DFT results

Crystal, Space group, Theory, Wavelength (dip in reflectance) [nm], Reflectance (dip in reflectance) [%]
antiperovskite Mn3RhN, Pm-3m, DFT-r2SCAN, 510, 50
LaFeGe3, I4mm, DFT-r2SCAN, 400, 48
TiCoB, P-62m, DFT-r2SCAN, 630, 52
La₅IrAu₂ intermetallic, Pbam, DFT-r2SCAN, 420, 34
calcium nickel copper silicide (CaNiCuSi₂), I4̄m2, DFT-r2SCAN, 500, 35
Mn₂VGa intermetallic, Fm3̄m, DFT-r2SCAN, 520, 46
Sr₂MgZnBi₄ intermetallic, I4̄m2, r2SCAN+rVV10, 690, 26
Y₃PdAu₂ intermetallic, P4/mmm, DFT-r2SCAN, 450, 24